Q: What does rev-vdW-DF2 give for Bi3GeSbTe7 (P3m1, No. 156)?
A: The calculated smallest direct gap is 0.318 eV.

Task: estimate the HSE06@PBE result for GeO5Y2 (C2/c, No. 15).
Answer: calculated smallest direct gap 5.754 eV

Q: What does HSE06@PBE give for AsHLi4 (I41/a, No. 88) (-0.75% uniaxial strain along [001])?
A: The calculated smallest direct gap is 2.061 eV.

Q: What does B3PW91 give for Al2SSe2 (P3m1, No. 156) (at 3 GPa)?
A: The calculated smallest direct gap is 2.359 eV.

Task: estimate the SCAN result for ordered Cd0.5Zn0.5Te (P3m1, No. 156).
Answer: calculated smallest direct gap 1.003 eV

Task: estimate the PBE0 result for the copper gallium selenide CuGa5Se8 (P-42m, No. 111).
Answer: calculated smallest direct gap 2.295 eV

Task: estimate the HSE06 hybrid DFT result for Al2CTe (R3m).
Answer: calculated smallest direct gap 1.091 eV

Task: estimate the r2SCAN meta-GGA result for ordered W0.5Mo0.5S1.75Se0.25 (P3m1, No. 156).
Answer: calculated smallest direct gap 1.133 eV

Q: What does PW91 give for spinel Ga2MgO4 (Fd-3m, No. 227)?
A: The calculated smallest direct gap is 3.696 eV.

Task: estimate the PBEsol0 result for AsBrNaY (R3m, No. 160) (at 8 GPa).
Answer: calculated smallest direct gap 3.100 eV

Task: estimate the r2SCAN meta-GGA result for AlBNSb (P-6m2) (remark: doubtful: the gap is so narrow that the bands may be crossed or inverted).
Answer: calculated smallest direct gap 0.113 eV

Task: estimate the HSEsol result for a two-dimensional (2D) nanosheet of MoSeTe.
Answer: calculated smallest direct gap 1.751 eV